When the bcc Mo Σ11 (332)[11̄0] symmetric tilt grain boundary containing Ni (energetically preferred site, 0.93 nm² of boundary area per solute atom) is calculated with r²SCAN, the distance between the nickel solute and its closest molybdenum neighbor is 2.48 Å, the Q_Bader(Ni solute) is -0.68 e and the V_Voronoi of the Ni solute is 14.8 Å³.